Compound	Case	Theory	Remark	Result
parallel bilayer of SnSe2 on GaSe with its upper layer shifted 7/12 of the cell's long diagonal from AbbA AbC stacking	sites lettered from the bottom, anions in capitals, strained to a common lattice, AbbA BcA is at 1/3	r2SCAN+rVV10	not checked against measurements	total energy with respect to AbbA BcA stacking 12.73 meV per unit cell; vdW gap d_vdW (atomic plane to atomic plane) 3.315 angstrom; electrostatic potential jump from the vacuum below to the vacuum above -18.8 mV
a parallel bilayer of ZrS2 on GaSe in AbbA CaB stacking	sites lettered from the bottom, anions in capitals, strained to a common lattice	DFT-LDA	not checked against measurements	total energy with respect to AbbA BcA stacking 22.40 meV per unit cell; vdW gap d_vdW (atomic plane to atomic plane) 3.027 angstrom; electrostatic potential jump from the vacuum below to the vacuum above -8.8 mV; frequency of the shearing vibration between rigid layers 11.3 1/cm; rigid-layer breathing mode frequency 31.4 1/cm
a parallel bilayer of CdI2-type CaCl2 on InSe with its upper layer shifted 5/12 of the cell's long diagonal from AbbA AbC stacking	sites lettered from the bottom, anions in capitals, strained to a common lattice, AbbA BcA is at 1/3	r2SCAN+rVV10	not checked against measurements	total energy with respect to AbbA BcA stacking 8.59 meV per unit cell; vdW gap d_vdW (atomic plane to atomic plane) 3.176 angstrom; electrostatic potential jump from the vacuum below to the vacuum above 98.7 mV
parallel bilayer of ZrSe2 on GaSe in AbbA AbC stacking	stacking notation starts at the bottom, capitals mark anions, common in-plane lattice imposed on the layers	rev-vdW-DF2	not checked against measurements; sensitive to the choice of valence shells	total energy with respect to AbbA BcA stacking 76.31 meV per unit cell; vdW gap d_vdW (atomic plane to atomic plane) 3.698 angstrom
parallel heterobilayer of SnS₂ on GaS with AbbA CaB stacking	stacking notation starts at the bottom, capitals mark anions, common in-plane lattice imposed on the layers	r2SCAN+rVV10	not checked against measurements	total energy with respect to AbbA BcA stacking 3.40 meV per unit cell; vdW gap d_vdW (atomic plane to atomic plane) 3.148 angstrom; electrostatic potential jump from the vacuum below to the vacuum above 2.6 mV; frequency of the shearing vibration between rigid layers 16.3 1/cm; rigid-layer breathing mode frequency 30.1 1/cm; areal density of electrons transferred from the bottom to the top layer 0.09 ×10¹² cm⁻²
parallel bilayer of PtSe2 on GaSe in AbbA AbC stacking	stacking notation starts at the bottom, capitals mark anions, common in-plane lattice imposed on the layers	DFT-LDA	not checked against measurements	total energy with respect to AbbA BcA stacking 79.88 meV per unit cell; vdW gap d_vdW (atomic plane to atomic plane) 3.749 angstrom; electrostatic potential jump from the vacuum below to the vacuum above -84.7 mV